Q: What does r2SCAN+rVV10 give for BaEuSiS4 (space group P2_1/m) (remark: has imaginary modes; without LO-TO splitting)?
A: The maximum zone-center phonon frequency (no LO-TO splitting) is 546 cm-1.

Q: What does r2SCAN+U give for VSiO(PO4)2 (space group P4/ncc) (remark: without LO-TO splitting)?
A: The maximum zone-center phonon frequency (no LO-TO splitting) is 1321 cm-1.

Task: estimate the r2SCAN+rVV10 result for Na2AuBi (space group Cmcm) (remark: without LO-TO splitting).
Answer: maximum zone-center phonon frequency (no LO-TO splitting) 194 cm-1

Q: What does r2SCAN+rVV10 give for Pr2BC (space group C2/m) (remark: without LO-TO splitting)?
A: The maximum zone-center phonon frequency (no LO-TO splitting) is 1161 cm-1.